First-principles data

Crystal & Symmetry & Case & Theory & Result \\
\hline
wurtzite GaN & P6$_{3}$mc & iron–arsenic defect pair (Fe$_{Ga}$–As$_{N}$), charge 0, spin 5/2, about C3v symmetry, nucleus: Ga with 4 N at 1.94 to 1.96 Å, 3.22 Å from the atom with the most spin, mean of 6 alike & r2SCAN on HSE06 geometries & quadrupole coupling eQVzz/h of ⁶⁹Ga 5.37 MHz; net spin on the atom (in its Voronoi cell) 0.010 electrons \\
beta-Ga$_{2}$O$_{3}$ & C2/m & indium–beryllium defect pair (In$_{Ga}$–Be$_{Ga}$), charge +1, spin 1, on the Ga site with 4 O at a mean 1.84 Å and the Ga site with 6 O at a mean 2.00 Å, about C1 symmetry, nucleus: Ga with 6 O at 1.91 to 2.16 Å, 2.16 Å from the atom with the most spin & HSE06 hybrid DFT & quadrupole coupling eQVzz/h of ⁶⁹Ga 21.9 MHz; field-gradient asymmetry η 0.17; net spin on the atom (in its Voronoi cell) -0.007 electrons; net s spin on the atom (in its PAW sphere) -0.002 electrons; net p spin on the atom (in its PAW sphere) -0.005 electrons; net d spin on the atom (in its PAW sphere) -0.001 electrons \\